DFT results

At the PBE+D3(BJ) level, trigonal Al2Ga3InAs6 (P3m1, No. 156) shows a calculated ε(lowest unoccupied) − ε(highest occupied) of 0.051 eV.
According to DFT (LDA), neutral Se on the Bi site (Se_Bi) (site 2 of 2) in monoclinic Bi2Sb2SeTe5 (Cm, No. 8) (30-atom supercell) has a calculated ε(lowest unoccupied) − ε(highest occupied) of 0.000 eV.
According to rSCAN, Si substituting for Al in AlBNP (P-6m2) (25% Si) has a calculated ε(lowest unoccupied) − ε(highest occupied) of 0.000 eV.
According to DFT-HSE06, a neutral Sn monovacancy (V_Sn) in orthorhombic ordered Sn0.5Ge0.5O2 (Cmmm, No. 65) (24-atom supercell) has a calculated ε(lowest unoccupied) − ε(highest occupied) of 0.000 eV and a largest local magnetic moment (spin contribution) of 0.531 Bohr magnetons.
At the DFT-PBEsol level, an I dopant on a S site (I_S) in trigonal ordered HfS0.5Se1.5 (P3m1, No. 156) (site fraction 1/4) shows a calculated ε(lowest unoccupied) − ε(highest occupied) of 0.000 eV.
At the DFT-HSE06 level, a Cu dopant on a Zn site (Cu_Zn) (site 2 of 2) in monoclinic Al3InZn2O8 (Cm, No. 8) (site fraction 1/4) shows a calculated ε(lowest unoccupied) − ε(highest occupied) of 2.567 eV, a net spin magnetization integrated over the cell of 1 Bohr magnetons and a largest local magnetic moment (spin contribution) of 0.766 Bohr magnetons.
At the DFT-PBE level, neutral interstitial F (F_i) in orthorhombic ZnCu2O4 (Fddd, No. 70) (28-atom supercell) shows a calculated ε(lowest unoccupied) − ε(highest occupied) of 0.159 eV.
At the DFT (LDA) level, Cd2SeTe (R3m) (under -1.2% of biaxial strain in the (0001) plane ({111} on the underlying cubic axes)) shows a calculated ε(lowest unoccupied) − ε(highest occupied) of 0.000 eV.